{"compound": "3C-SiC", "system": "Ti at the C position (TiC), charge +2, Ti relaxed off the site, like an interstitial beside a vacancy", "method": "GGA-PBEsol", "remark": "from a small supercell, whose images affect the defect strongly", "Ti self-force constant along the softest principal axis [eV/Å²]": 23.7, "middle eigenvalue of the on-site force-constant matrix of Ti [eV/Å²]": 31.5, "Ti self-force constant along the stiffest principal axis [eV/Å²]": 31.5}